DFT results

At the HSE06 (relaxed in HSE06) level, interstitial H in amorphous In2O3 (in cells of 150 atoms) (mean over sites) (remark: a learned potential made the glass; not checked against measurements; in r2SCAN it would probably ionise first at most sites; a larger cell would probably lower r2SCAN's barrier at most sites) shows a lowest single-hop barrier (charge -1, H moves among the metals) of 0.83 eV.

According to DD-PBE0, Cl interstitial in amorphous In-Ga-O (In:Ga = 1:5) (mean over sites) (remark: a learned potential made the glass; not checked against measurements; a lower hop is often missed; one hop doesn't show how mobile it is) has a lowest single-hop barrier (charge -1, Cl moves to another place) of 1.29 eV.

According to HISS, substitutional Cl on the O site in amorphous In-Zn-O (In:Zn = 1:5) (mean over sites) (remark: a learned potential made the glass; not checked against measurements; a lower hop is often missed; one hop doesn't show how mobile it is; the sites that gave a value needn't be typical) has a lowest single-hop barrier (charge +1, Cl moves to another place) of 1.33 eV.

According to HSE06, a-In-Ga-Zn-O (In:Ga:Zn = 3:1:1) containing an O_i defect (mean over sites) (remark: a learned potential made the glass; not checked against measurements; it may sooner change its charge at most sites; a lower hop is often missed) has a lowest single-hop barrier (charge -2, the spare oxide ion moves on) of 0.90 eV and a lowest single-hop barrier (charge 0, the O-O bond passes to another pair of O) of 1.42 eV.

At the DD-PBE0 level, H interstitial in amorphous In-Ti-O (In:Ti = 5:1) (mean over sites) (remark: a learned potential made the glass; not checked against measurements; only 6 of 18 sites gave a value) shows a lowest single-hop barrier (charge -1, from H on metal to a hydroxyl) of 0.98 eV.

According to HSE06 (relaxed in HSE06), O interstitial in amorphous In-Zn-O (In:Zn = 1:2) (mean over sites) (remark: a learned potential made the glass; not checked against measurements; it may sooner change its charge at some sites; a lower hop is often missed) has a lowest single-hop barrier (charge -2, the spare oxide ion moves on) of 0.80 eV.

At the DD-PBE0 level, interstitial O in amorphous InGaZnO4 (cooled at 3 K/ps) (mean over sites) (remark: a learned potential made the glass; not checked against measurements; it may sooner change its charge at some sites; a lower hop is often missed) shows a lowest single-hop barrier (charge -2, the spare oxide ion moves on) of 0.76 eV.

According to HSE06, (O₂)_i in amorphous In–Ga–Zn–O (In:Ga:Zn = 1:3:6) (mean over sites beside voids) (remark: a learned potential made the glass; not checked against measurements; only 4 of 8 sites gave a value; it may sooner change its charge at most sites; a lower hop is often missed; one hop doesn't show how mobile it is; the sites that gave a value needn't be typical) has a lowest single-hop barrier (charge 0, O2 moves to another place) of 1.94 eV.